Computed values

r2SCAN gives HfZr2Mg3 [I4/mmm] (-3% biaxial strain in the (110) plane) a mean density of states in a window of roughly ±0.4 eV centred on E_F of 0.670 states/eV per atom, a strain energy of 6.717 meV/atom and a mean biaxial stress (tension positive) of -1.568 GPa. vdW-DF-C09 gives Y3Rh2ZnAu2 [Ama2, no. 40] (+1.5% shear strain between [100] and [001]) a mean density of states in a window of roughly ±0.4 eV centred on E_F of 0.594 states/eV per atom.